compound  system  theory  nearest-neighbour Ag–S distance, charge state +2 [angstrom]  magnitude of the Ag displacement from its lattice site for defect charge +2 [angstrom]  nearest-neighbour Ag–S distance, charge state +1 [angstrom]  magnitude of the Ag displacement from its lattice site for defect charge +1 [angstrom]  nearest-neighbour Ag–S distance, charge state 0 [angstrom]  magnitude of the Ag displacement from its lattice site for defect charge 0 [angstrom]
stibnite (antimony sulfide)  silver substituting for antimony (Ag(Sb)), at the 4c position, 6 × S at ⟨d⟩ = 2.84 Å  HSE  2.39  0.97  2.48  0.76  2.61  0.93